First-principles data

LAK on r2SCAN geometries predicts that an O atom (neighbours Ga at 1.87 Å (which has 4 O), In at 2.08 Å (5 O), In at 2.17 Å (4 O), Zn at 2.37 Å (6 O); 3.44 Å from the defect) at an O vacancy (charge +1; the missing O was bonded to 2 In, 1 Ga and 1 Zn; nearest metals In at 1.9 Å, Zn at 2.3 Å, In at 2.8 Å, Ga at 3.3 Å and Ga at 3.4 Å) in amorphous InGaZnO4 (cooled at 270 K/ps) (remark: not checked against measurements; a learned potential made the glass; it may ionize in a larger cell; this form is never the stable one in HSE06) has an isotropic component of the ¹⁷O hyperfine tensor of -81.0 MHz, an oxygen-17 principal hyperfine parameter A of smallest magnitude of -71.0 MHz, a ¹⁷O hyperfine principal value (intermediate in magnitude) of -71.0 MHz and a principal value of A(¹⁷O) with the largest magnitude of -102 MHz.
r²SCAN gives an O atom (neighbours Ga at 1.91 Å (which has 5 O), Zn at 1.97 Å (4 O), In at 2.17 Å (6 O), Zn at 2.34 Å (5 O); 2.36 Å from the defect) at interstitial H (charge 0; as H on metal; nearest metals Ga at 1.9 Å, Zn at 2.6 Å, Ga at 2.7 Å, Ga at 2.8 Å and In at 2.9 Å) in a-InGaZnO (In:Ga:Zn = 2:1:1) (remark: a learned potential made the glass; this form is never the stable one in HSE06) an isotropic component of the ¹⁷O hyperfine tensor of -20.9 MHz, an oxygen-17 principal hyperfine parameter A of smallest magnitude of 6.2 MHz, a ¹⁷O hyperfine principal value (intermediate in magnitude) of 6.5 MHz and a principal value of A(¹⁷O) with the largest magnitude of -75.3 MHz.
LAK on r2SCAN geometries gives an O atom (neighbours Ga at 1.89 Å (which has 4 O), Zn at 2.02 Å (3 O), Ga at 2.04 Å (4 O), Zn at 2.19 Å (4 O); 2.15 Å from the defect) at an O vacancy (charge +1; the missing O was bonded to 1 Ga and 2 Zn; nearest metals Ga at 1.6 Å, Zn at 1.9 Å, Zn at 1.9 Å, Zn at 3.4 Å and Zn at 3.5 Å) in amorphous oxide of Ga and Zn in the atomic ratio 1:1 (remark: not checked against measurements; a learned potential made the glass; this form is never the stable one in HSE06) an isotropic component of the ¹⁷O hyperfine tensor of -74.9 MHz, an oxygen-17 principal hyperfine parameter A of smallest magnitude of -66.5 MHz, a ¹⁷O hyperfine principal value (intermediate in magnitude) of -66.8 MHz and a principal value of A(¹⁷O) with the largest magnitude of -91.3 MHz.
LAK on r2SCAN geometries gives an O atom (neighbours Ga at 1.84 Å (which has 3 O), In at 2.09 Å (5 O), In at 2.15 Å (6 O); 3.53 Å from the defect) at an O vacancy holding one H (charge 0; as H on metal; the missing O was bonded to 1 In and 2 Ga; nearest metals Ga at 1.9 Å, In at 1.9 Å, Ga at 2.1 Å, Ga at 3.1 Å and Ga at 3.6 Å) in a-InGaZnO (In:Ga:Zn = 2:3:1) (remark: not checked against measurements; a learned potential made the glass; this form is never the stable one in HSE06) an isotropic component of the ¹⁷O hyperfine tensor of -41.6 MHz, an oxygen-17 principal hyperfine parameter A of smallest magnitude of -30.1 MHz, a ¹⁷O hyperfine principal value (intermediate in magnitude) of -30.5 MHz and a principal value of A(¹⁷O) with the largest magnitude of -64.3 MHz.
LAK on r2SCAN geometries gives an O atom (neighbours Ga at 1.84 Å (which has 3 O), Ga at 1.84 Å (4 O), Zn at 1.97 Å (4 O); 3.09 Å from the defect) at an O vacancy (charge +1; the missing O was bonded to 2 Ga and 2 Zn; nearest metals Ga at 1.8 Å, Zn at 1.9 Å, Ga at 2.4 Å, Zn at 2.4 Å and Ga at 3.5 Å) in a-InGaZnO (In:Ga:Zn = 1:3:6) (remark: not checked against measurements; a learned potential made the glass; this form is never the stable one in HSE06) an isotropic component of the ¹⁷O hyperfine tensor of -37.9 MHz, an oxygen-17 principal hyperfine parameter A of smallest magnitude of -24.1 MHz, a ¹⁷O hyperfine principal value (intermediate in magnitude) of -24.4 MHz and a principal value of A(¹⁷O) with the largest magnitude of -65.2 MHz.
r²SCAN gives an O atom (neighbours Ga at 1.83 Å (which has 5 O), In at 2.08 Å (5 O), In at 2.35 Å (5 O); 3.04 Å from the defect) at an O vacancy (charge +1; the missing O was bonded to 1 In and 2 Ga; nearest metals In at 1.7 Å, Ga at 2.0 Å, Ga at 2.0 Å, Ga at 3.6 Å and Ga at 3.8 Å) in a-InGaZnO (In:Ga:Zn = 1:2:1) (remark: not checked against measurements; a learned potential made the glass; this form is never the stable one in HSE06) an isotropic component of the ¹⁷O hyperfine tensor of -63.4 MHz, an oxygen-17 principal hyperfine parameter A of smallest magnitude of -55.5 MHz, a ¹⁷O hyperfine principal value (intermediate in magnitude) of -55.8 MHz and a principal value of A(¹⁷O) with the largest magnitude of -79.0 MHz.